Simulation summary

Compound & Symmetry & Case & Theory & Result & experimental value \\
\hline
AgTi$_{3}$ & Pm-3n, no. 223 & -2% (001) biaxial strain & r²SCAN & ρ$_{calc}$ 6.403 g cm⁻³; average nearest-neighbor distance 2.592 Å; d$_{min}$(Ti–first shell) 2.483 Å; longest Ti bond length in the first coordination shell 3.152 Å; strain perpendicular to the (001) plane 1.453 % & - \\
AlIn$_{6}$N$_{7}$ & R3m, no. 160 & - & r²SCAN & ρ$_{calc}$ 6.500 g cm⁻³; average nearest-neighbor distance 2.099 Å; a 3.469 Å; lattice parameter c 59.85 Å; mean bond length between the N site and its 4 nearest neighbours 2.130 Å & - \\
fluorite-type platinum dialuminide & - & uniaxially strained by -2.4% along [001] & r²SCAN & ρ$_{calc}$ 8.083 g cm⁻³; average nearest-neighbor distance 2.552 Å; d$_{min}$(Pt–first shell) 2.552 Å; longest Pt bond length in the first coordination shell 2.552 Å; mean ε$_{trans}$ 0.929 % & unstrained PtAl2 (Fm-3m): density = 7.963 g/cm³ (X-ray) \\
ZnHg$_{3}$S$_{3}$Te & R3m, no. 160 & - & HSE06 & ρ$_{calc}$ 6.975 g cm⁻³; average nearest-neighbor distance 2.468 Å; a 8.380 Å; lattice parameter c 10.46 Å; mean bond length between the Hg site and its 4 nearest neighbours 2.639 Å & - \\